Computed values

compound & case & theory & remark & result \\
\hline
freestanding (1̄11)-oriented monoclinic HfO₂ (P21/c) thin film with a thickness of 5 cation layers & adsorbate density 5 H₂O/44 Å² on each face & one-shot HSE06 on r²SCAN+rVV10 orbitals and geometries & not checked against measurements; some molecules are loosely bound and turn easily; sensitive to the arrangement of H; the k-mesh can miss a band edge & ionisation potential averaged over the two faces 7.32 eV; Eea averaged over the two sides 1.46 eV; calculated VBM–CBM gap (counting any surface states) 5.86 eV \\
freestanding (110)-oriented monoclinic Hf₀.₅Zr₀.₅O₂ (P21/c) thin film with a thickness of 8 cation layers & Hf planes alternating with Zr planes, H₂O coverage: 3 per 38 Å² cell on each face & r²SCAN+rVV10 & the same calculation in HSE06 missed its lab check; sensitive to the arrangement of H; the k-mesh can miss a band edge & ionization energy from the bulk VBM at the surface with the higher vacuum level 6.22 eV; IE from the bulk valence band edge (lower-E_vac face) 6.11 eV \\
free-standing (101) slab of tetragonal (P42/nmc) ZrO₂ with 5 cation layers & indices referred to a 3.6 × 3.6 × 5.2 Å cell, in-plane lattice parameters optimized, as-cut areas used, clean surfaces & r²SCAN+rVV10 & not checked against measurements; the k-mesh can miss a band edge & ionisation potential averaged over the two faces 7.44 eV; Eea averaged over the two sides 3.11 eV; calculated VBM–CBM gap (counting any surface states) 4.33 eV \\